Computed values

MgCd2ZnSe4 [P1, triclinic]; LC-ωPBE; calculated lowest direct band-gap energy E_dir 6.736 eV
Ag2TlNbO4 [I-42m, tetragonal], using the Na2TlNbO4 cell parameters; DD-r²SCANH; calculated lowest direct band-gap energy E_dir 4.018 eV
CdMn2GeO6 [R3, rhombohedral]; PET-OMat-S (machine-learned potential); compression modulus 144 GPa
GaAs [P63/mmc], on the lattice of AlAs; GFN1-xTB (tight binding) (remark: doubtful: it relaxed to a cell whose proportions differ from the given one's by over 8%); Hill-averaged shear modulus G_H 31.81 GPa; aggregate Young's modulus Y (VRH) 88.35 GPa; c11 159.6 GPa; c12 122.5 GPa; c13 103.9 GPa; c33 213.1 GPa [observed: unstrained GaAs (F-43m): Young's modulus = 116 GPa; unstrained GaAs (phase not stated): shear modulus = 46.6 GPa (isotropic average)]